DFT results

Q: What does RPBE//r²SCAN+rVV10 give for the etch step (*O)SiF3 + HCl(g) → *OH + SiClF3(g) (HCl breaking the last Si-O back bond; once the site has reacted with 1 HF) on α-quartz SiO2(0001) with 9.7 geminal OH groups per nm² (cell area 1.44 nm²) (remark: not checked against measurements)?
A: The E_ads before reaction (negative = bound) is 0.05 eV, the energy change of reaction, separated reactants to products after desorption is -0.62 eV, the energy of the adsorbed products relative to the separated reactants, before desorption is -0.33 eV and the E_des of the gaseous product is -0.28 eV.

Q: What does HSE06-D3(BJ)//r²SCAN+rVV10 with a ωB97M-V cluster correction give for the reaction Ga(CH3)3(g) → Ga(CH3)2* + CH3* (dissociative adsorption) at the two atoms of the upper terrace's last dimer (bare Si and bare Si) on H-covered Si(001)-(2×1) with rebonded SB step edges, apart from the reacting sites (surface supercell of 4.73 nm²) (remark: not checked against measurements; a bare dimer is flat rather than buckled in some state)?
A: The E_ads before reaction (negative = bound) is -0.68 eV and the reaction energy from separated reactants to product is -2.87 eV.

Q: What does HSE06-D3(BJ)//r²SCAN+rVV10 with a ωB97M-V cluster correction give for the etch step Cl2(g) → Cl (held as an anion, near the surface but with no covalent bond to it) + Cl (on the site's own Si and its neighbour Ge), with the surface's Si-Ge (the named bond) parted (the first reaction of Cl2 near the Si-Ge dimer bond of (*Ge)(*GeCl)(*Si)SiCl) on Si0.5Ge0.5(100)-(2×1) with its dimer atoms each bearing one Cl (cell area 1.22 nm²) (remark: not checked against measurements; one random arrangement of the alloy)?
A: The E_ads before reaction (negative = bound) is -0.18 eV and the reaction energy relative to the separated reactants is 0.21 eV.

Task: estimate the HSE06-D3(BJ)//r²SCAN+rVV10 with a ωB97M-V cluster correction result for the etch step (*N)2(*NH)SiCl + H2O(g) → (*N)2(*NH)Si(OH) + HCl(g) (H2O replacing Cl) on β-Si3N4(0001) (Cl: 6.0 nm⁻², NH: 6.0 nm⁻²) (in-plane cell area of 1.50 nm²) (remark: not checked against measurements).
Answer: adsorption energy E_ads before reaction (negative = exothermic) -0.15 eV, ΣE(isolated products) − ΣE(isolated reactants) -0.17 eV, reaction energy ΔEr (free reactants to adsorbed products, desorption excluded) -0.47 eV and desorption energy of the gas-phase product 0.30 eV

Q: What does r²SCAN+rVV10 give for the reaction NH3(g) + CH3* → NH2* + CH4(g) (exchange with a surface group; the molecule's H atom bonds to the surface group's C atom, and the rest of the molecule stays on the surface) at a surface Al atom next to N on otherwise clean (10-10)-oriented GaN surface (with an H-terminated N neighbour, 1.32 nm² supercell) (remark: not checked against measurements)?
A: The E_ads before reaction (negative = bound) is -1.73 eV, the energy change on going from the separated reactants to the separated products is -0.91 eV, the E(adsorbed products) − E(separated reactants), before desorption is -1.18 eV and the product desorption energy is 0.26 eV.

Task: estimate the RPBE//r²SCAN+rVV10 result for the reaction B2H6(g) → BH3* + BH3(g) (dissociative adsorption; one BH3 stays on the C atom) at the two atoms of one dimer (bare Si and bare C) on otherwise H-terminated Si(001)-(2×1) (surface supercell of 2.36 nm²) (remark: not checked against measurements).
Answer: E_ads before reaction (negative = bound) 0.12 eV

Q: What does r²SCAN+rVV10 give for the reaction OH* + EtSH → SEt* + H2O (surface group's replacement) on α-Al2O3(0001), hydroxylated, 15.3 bridging OH groups/nm² (surface supercell of 1.37 nm²) (remark: not checked against measurements)?
A: The E_ads before reaction (negative = bound) is -0.53 eV and the E_rxn at the most stable site found (separated products vs. separated reactants) is 1.22 eV.

Task: estimate the r²SCAN+rVV10 result for the etch step COF2(g) → COF (on 1 Ge) + F (on 1 Ge) (COF2 breaking its C-F bond) on clean Ge(100)-p(2×2) with asymmetric dimers (in-plane cell area of 1.28 nm²) (remark: not checked against measurements).
Answer: adsorption energy E_ads before reaction (negative = exothermic) -0.57 eV and product energy relative to the separated reactants -1.95 eV

Task: estimate the HSE06-D3(BJ)//r²SCAN+rVV10 result for the reaction SiH2Cl2(g) → SiH2Cl* + Cl* (dissociative adsorption) at the two atoms of one dimer (bare Si and bare Si) on Si(001) 2×1 surface, H-terminated away from the reaction site, with one As atom in the nearest top-layer site of the same kind not bonded to the reaction site (As site unoccupied by H, 2.36 nm² periodic cell) (remark: not checked against measurements).
Answer: E_ads before reaction (negative = bound) -0.56 eV and reaction energy from separated reactants to product -2.60 eV

Q: What does RPBE//r²SCAN+rVV10 give for the etch step CCl4(g) → CCl3 (on 2 Pd) + Cl (on 3 Pd), where the CCl3 is held only through its Cl, with no bond from its C to the surface (CCl4 breaking its C-Cl bond) on pristine Pd(111) surface (cell area 1.05 nm²) (remark: not checked against measurements; its electronic state is in doubt)?
A: The E_ads before reaction (negative = bound) is 0.57 eV.

Q: What does ωB97M-V//r²SCAN+rVV10 give for the reaction O-SiH2I* + H2O → O-SiH2(OH)* + HI (co-reactant's ligand exchange; following O-H* + SiH2I2 → O-SiH2I* + HI; the grafted Si is bonded to one O of the surface) on amorphous InGaZnO4 surface bearing 6.9 OH groups per nm² (surface supercell of 1.16 nm²) (remark: not checked against measurements; one patch of a glass that a learned potential made)?
A: The E_ads before reaction (negative = bound) is -0.92 eV, the energy change on going from the separated reactants to the separated products is 0.00 eV, the E_rxn at the most stable site found (separated products vs. separated reactants) is -0.34 eV, the E(adsorbed products) − E(separated reactants), before desorption is -0.54 eV and the product desorption energy is 0.54 eV.

Task: estimate the RPBE//r²SCAN+rVV10 result for the reaction O-H* + SiMe3(OMe) → O-SiMe3* + MeOH (first ligand exchange) on hydroxylated monoclinic HfO2(-111) surface with terminal and bridging OH densities of 2.3 and 2.3 nm⁻², respectively (surface supercell of 1.31 nm²) (remark: not checked against measurements).
Answer: E_ads before reaction (negative = bound) 0.31 eV, energy change on going from the separated reactants to the separated products 0.33 eV, E_rxn at the most stable site found (separated products vs. separated reactants) 0.22 eV, E(adsorbed products) − E(separated reactants), before desorption 0.05 eV and product desorption energy 0.28 eV